Calculated properties

According to PBEsol on HSE06 geometries, Sc on Zr's site next to Ta on Zr's site in monoclinic ZrO2 (P21/c) (charge +1, spin 1/2, about C1 symmetry, nucleus: Zr with 7 O at 2.06 to 2.23 Å, 2.2 Å from the atom with the most spin) has a ⁹¹Zr nuclear quadrupole coupling constant (NQCC) of -21.5 MHz and a spin-up minus spin-down electron count in the atom's Voronoi cell of -0.011 electrons.